A C atom (in C5HF6O2, which has no bond to the surface; bonded to H and 2 C) of reacted hexafluoroacetylacetone (enol) (split into C5HF6O2 (with no bond to the surface) and H (on N)) on amorphous Si3N4 with 4.3 NH2 and 4.3 NH per nm² (coverage 0.86 per nm²) was studied in HSE06 ΔSCF on r2SCAN+rVV10 geometries (remark: its lab check passed, but had no case like this; one small patch, and a learned potential made the glass; the surface is metastable, as it has a lower form; other products may be lower), where its C 1s core ionization energy (relative to the vacuum level of the surface with no adsorbate, calibrated using one experimental peak) equals 288.41 eV.

Within r2SCAN+rVV10, a substrate-free ZrO2 film 8 cation layers thick, cut parallel to the (111) plane of the monoclinic P21/c crystal (in-plane lattice constants optimized, areas taken before relaxation, unpassivated) (remark: not checked against measurements) is found to have an ECN of cation layer 1 from each surface, averaged over the two sides of 5.6, an ECN of cation layer 2 from each surface, averaged over the two sides of 6.7, an ECN of cation layer 3 from each surface, averaged over the two sides of 6.7 and an ECN of cation layer 4 from each surface, averaged over the two sides of 6.7.

Within r2SCAN+rVV10, bis(diethylamino)silane adsorbed on a full inhibitor layer of (dimethylamino)trimethylsilane (bound by SiMe3(NMe2) + H* → SiC3H9* + C2H7N; 2.8 per nm²), less one molecule per cell, on amorphous SiO2 with 4.1 OH per nm² (1.45 nm² cell) (remark: one patch of a glass that a learned potential made; the slab has a lower form) is found to have a closest H···H contact between the adsorbed molecule and the inhibitor layer of 2.19 Å, a precursor Si height above the top non-hydrogen atom of the undisturbed layer of 1.9 Å and a net QTAIM (Bader) charge of the adsorbed species of 0.00 e.

Within r2SCAN+rVV10//rev-vdW-DF2, I atom transfer from adsorbed SiHI3 to the Si-terminated C54-TiSi2(111) surface, leaving SiHI2* (remark: the same calculation in rev-vdW-DF2 missed its lab check) is found to have an activation energy from the adsorbed reactant of 0.33 eV and a TS energy vs. gas-phase reactant of -0.32 eV.

Within DFT-r2SCAN, a Zn atom (bonded to 4 O; 3.67 Å from the defect) at interstitial H (charge -1; as a hydroxyl; nearest metals Zn at 2.5 Å, Zn at 2.5 Å, Zn at 3.2 Å, Ga at 3.6 Å and In at 3.6 Å) in InGaZnO4 in a low-density amorphous state at 4.75 g/cm³ (remark: not checked against measurements; a learned potential made the glass; metals trap two of the electrons, and in HSE06 such forms are almost never as stable as charge +1; without the cell's charged background, about 0.2 eV higher per unit of positive charge; with the core hole its sign may differ) is found to have an initial-state contribution to the Zn 1s binding energy shift from the average over Zn atoms in the defect-free film of 0.28 eV and a defect-induced initial-state shift in the Zn 1s binding energy of the same atom of 0.01 eV.

An In atom (bonded to 6 O at 2.04 to 2.42 Å) in amorphous In-Zn oxide (In:Zn = 5:1) (defect-free, quenched sample 1) was studied in HSE06 on r2SCAN geometries (remark: such values missed their lab check, which had only other elements; a learned potential made the glass), where its ¹¹⁵In NQCC (C_Q) equals 265 MHz.

Within r2SCAN+rVV10, Ta(NMe2)5 adsorbed on bare monoclinic HfO2(-111) (non-dissociative adsorption, θ = 0.76 nm⁻²) (remark: not checked against measurements; partly dissociated, with a bond stretched by over 18%) is found to have a binding energy to the surface (negative if bound) of -2.60 eV.

An Al vacancy defect in hexagonal YAl3 (P63/mmc, No. 194) was studied in DFT-PBEsol (remark: the same calculation in r2SCAN missed its lab check on diffusion in compounds), where its E_f,eff (300 °C, stoichiometric composition) equals 1.60 eV.